Simulation summary

With r2SCAN, we obtain for Ba<sub>2</sub>Zn<sub>4</sub>AlGaGe<sub>2</sub> (Amm2) (on the lattice of Ba2Zn4AlGaSn2) a lowest optical phonon at the zone centre (negative if imaginary) of 45.66 cm⁻¹.

With r2SCAN, we obtain for TiAu<sub>4</sub> (I4/m) (+0.8% biaxial strain in the (110) plane) (remark: doubtful: the average over energy may be far from the value at the Fermi level itself, and can even change the other way) a density of states within about 0.2 eV of the Fermi level of 0.651 states/eV per atom.

Calculations on CsHg<sub>2</sub>GaSe<sub>4</sub> (I222) with r2SCAN (remark: without LO-TO splitting) yield a top optical phonon of 246 cm⁻¹.

With SevenNet-l3i5 (machine-learned potential), we obtain for MgZnSe<sub>2</sub> (R-3m) (-3.6% biaxial strain in the (10-10) plane) an energy relative to the unstrained cell of 13.34 meV/atom and a mean in-plane stress, positive in tension of -3.941 GPa.

Calculations on CaMg<sub>3</sub> (Fm-3m) with PBEsol yield a volume of 25 Å³ per atom.

With r2SCAN, we obtain for VCoSb (F-43m) (at 2.5 GPa) (remark: doubtful) a volume of 16 Å³ per atom.

Calculations on HfGaSb (P4/nmm) with r2SCAN yield a volume of 21 Å³ per atom.

With AM05, we obtain for Rb<sub>2</sub>AgInI<sub>4</sub> (P2/m) a mean electronic relative permittivity of 4.107 and a long-wavelength refractive index (mean over directions) of 2.027.

With SCAN+rVV10, we obtain for Mg<sub>3</sub>AgAl<sub>3</sub>Ge<sub>2</sub> (P-62m) a calculated band gap of 0.0 eV.

Calculations on PdAu<sub>2</sub> (C2/m) with EAM (force field) yield a volume of 16 Å³ per atom.

With rVV10, we obtain for Cu<sub>3</sub>Co (Pmmm) a net moment of 0.4 μB per atom.

With r2SCAN, we obtain for RbAgSnCl<sub>6</sub> (P312) (remark: doubtful) a hole mass (harmonic mean over directions) of 5.037 m_e.